Simulation summary

formula  symmetry  functional  result
ThOCl  P4/nmm  DFT (r2SCAN)  total solar absorptance of a smooth, flat surface 68 %; daylight transmittance at a film thickness of 20 nm 61 %
MgNiAs  F-43m, cubic  linear response in PBEsol  electron-phonon coupling strength 0.43